transition-state theory on HSE06-D3(BJ)//r2SCAN+rVV10 with a ωB97M-V cluster correction run on silicon (001)-2x1 passivated with chlorine except at the sites involved, reaction SiH3CH3(g) → SiH3* + CH3* (dissociative adsorption) at the two atoms of one dimer (bare Si and bare Si), 2.36 nm² cell (remark: r2SCAN+rVV10 missed its lab check on barriers; a higher saddle may lie on the way) finished: log10 of the rate of crossing the barrier in s⁻¹ (from the gas at 1 Torr, per free site, 400 °C) = -2.8, log10 of the rate of crossing the barrier in s⁻¹ (from the gas at 1 Torr, per free site, 600 °C) = -1.7, log10 of the rate of crossing the barrier in s⁻¹ (from the gas at 1 Torr, per free site, 800 °C) = -1.0, log10 of the rate of crossing the barrier in s⁻¹ (from the gas at 1 Torr, per free site, 1000 °C) = -0.5, log10 of the rate constant of crossing the barrier in s⁻¹ (from the adsorbed state, 400 °C) = 2.3, log10 of the rate constant of crossing the barrier in s⁻¹ (from the adsorbed state, 600 °C) = 4.5